First-principles data

Bi$_3$Sb in R3m was studied in HSE06 with spin-orbit coupling, where its HSE06 energy gap without minus with spin-orbit interaction equals 0.00 eV.

Within r²SCAN, the (10-10) surface of Tm2Ni12As7 in P-6 is found to have a H$_2$O adsorption energy (r2SCAN) of -1.12 eV, a NH$_3$ adsorption energy (r2SCAN) of -1.27 eV and an E$_{ads}$(H$_2$O) − E$_{ads}$(NH$_3$) (r2SCAN) of 0.151 eV.